First-principles data

Q: What does r2SCAN give for Al3InGa4P6Sb2 (Pm, no. 6)?
A: The ΔH_mix relative to In2Ga2P3Sb (R3m) and Al2Ga2P3Sb (R3m) is 1.877 meV per atom.